Calculated properties

r²SCAN run on orthorhombic SrZn₂O₃ [Immm] finished: lattice thermal conductivity along the most conductive direction at 300 K (BTE, r2SCAN) = 4.95 W/(m·K)
r²SCAN+rVV10 run on tetragonal RbNaTe [P4/nmm] finished: lattice thermal conductivity along the most conductive direction at 300 K (BTE, r2SCAN) = 2.14 W/(m·K)
r²SCAN run on tetragonal Hg₂GeSiP₄ [I4̄] finished: lattice thermal conductivity along the most conductive direction at 300 K (BTE, r2SCAN) = 2.63 W/(m·K)
r²SCAN run on Cd5In2Te8 [I-4m2] finished: lattice thermal conductivity along the most conductive direction at 300 K (BTE, r2SCAN) = 2.89 W/(m·K)
r²SCAN+rVV10 run on hexagonal NaSrAs [P6̄2m] finished: lattice thermal conductivity along the most conductive direction at 300 K (BTE, r2SCAN) = 3.34 W/(m·K)
r²SCAN run on Hf3GeO8 [P-43m] finished: lattice thermal conductivity along the most conductive direction at 300 K (BTE, r2SCAN) = 6.83 W/(m·K)
r²SCAN run on orthorhombic SnGeO₄ [Cmmm] finished: lattice thermal conductivity along the most conductive direction at 300 K (BTE, r2SCAN) = 38.65 W/(m·K)
r²SCAN run on orthorhombic TiGeO₄ [Cmmm] finished: lattice thermal conductivity along the most conductive direction at 300 K (BTE, r2SCAN) = 27.50 W/(m·K)
r²SCAN+rVV10 run on monoclinic Ca₃Se₂S [Cc] finished: lattice thermal conductivity along the most conductive direction at 300 K (BTE, r2SCAN) = 3.12 W/(m·K)
r²SCAN+rVV10 run on PbPo [Fm-3m] finished: lattice thermal conductivity along the most conductive direction at 300 K (BTE, r2SCAN) = 1.77 W/(m·K), ΔκL/κL from natural to isotopically pure composition (r2SCAN+vdW, 300 K) = 0.02 %
r²SCAN run on orthorhombic Ga₃AlN₄ [Pmn2₁], temperature: 300 finished: lattice thermal conductivity along the most conductive direction at 300 K (BTE, r2SCAN) = 137.04 W/(m·K), Tr(κL)/3 of the isotopically pure material at 300 K (BTE, r2SCAN functional) = 142.73 W/(m·K), four-phonon scattering rate of heat-carrying phonons normalized to their total rate at 300 K (Boltzmann equation, r2SCAN functional) = 3.0 %, phonon mean free path at which the normalized cumulative κL reaches 0.5 (BTE with r2SCAN, T = 300 K) = 651.3 nm, r2SCAN phonon thermal conductivity in the a direction at 300 K from Boltzmann transport theory = 132.35 W/(m·K), lattice thermal conductivity along the b axis at 300 K (BTE, r2SCAN) = 129.87 W/(m·K)
r²SCAN run on BaCaSi [Pnma] finished: lattice thermal conductivity along the most conductive direction at 300 K (BTE, r2SCAN) = 2.28 W/(m·K)
r²SCAN run on orthorhombic Na₃AlP₂ [Ibam] finished: lattice thermal conductivity along the most conductive direction at 300 K (BTE, r2SCAN) = 1.97 W/(m·K)
r²SCAN run on cubic Li₂Ni₃F₈ [P4₃32], temperature: 300 (remark: without scattering by spins) finished: lattice thermal conductivity along the most conductive direction at 300 K (BTE, r2SCAN) = 5.18 W/(m·K), Tr(κL)/3 of the isotopically pure material at 300 K (BTE, r2SCAN functional) = 5.22 W/(m·K), r2SCAN phonon thermal conductivity in the a direction at 300 K from Boltzmann transport theory = 5.18 W/(m·K), lattice thermal conductivity along the b axis at 300 K (BTE, r2SCAN) = 5.18 W/(m·K), c-axis lattice thermal conductivity at 300 K from the Boltzmann transport equation with r2SCAN = 5.18 W/(m·K)
r²SCAN+D4 run on monoclinic GeSiTe₃ [P2₁/c], temperature: 300 finished: lattice thermal conductivity along the most conductive direction at 300 K (BTE, r2SCAN) = 1.03 W/(m·K), Tr(κL)/3 of the isotopically pure material at 300 K (BTE, r2SCAN functional) = 0.62 W/(m·K), four-phonon scattering rate of heat-carrying phonons normalized to their total rate at 300 K (Boltzmann equation, r2SCAN functional) = 13.6 %, phonon mean free path at which the normalized cumulative κL reaches 0.5 (BTE with r2SCAN, T = 300 K) = 10.2 nm, r2SCAN phonon thermal conductivity in the a direction at 300 K from Boltzmann transport theory = 0.58 W/(m·K), lattice thermal conductivity along the b axis at 300 K (BTE, r2SCAN) = 0.42 W/(m·K)
r²SCAN run on half-Heusler TaRhSn finished: lattice thermal conductivity along the most conductive direction at 300 K (BTE, r2SCAN) = 19.12 W/(m·K)